Computed values

VSnS<sub>4</sub> (No. 10), two-dimensional (2D) nanosheet, 1 layer
functional: LDA
formation energy: -0.62 eV per atom

YInP<sub>2</sub> (No. 166)
functional: GGA-PBE
formation energy: -0.72 eV per atom